[r2SCAN+rVV10] ScCuS₂ in P3m1, #156, (11-20) surface: surface energy = 0.90 J/m^2
[r2SCAN+D4] AlGeSe in R-3m, #166, (0001) surface: surface energy = 0.10 J/m^2
[r2SCAN meta-GGA] Au₂Li₂Na in P4/mbm, #127: E_f = -0.45 eV atom⁻¹
[r2SCAN+U] brannerite-type V₂ZnO₆: calculated density = 4.37 g cm⁻³, ΔE vs. competing phases = 4 meV per atom [experimental value: V2ZnO6 (C2): density = 4.38 g/cm³ (single crystal, X-ray density)]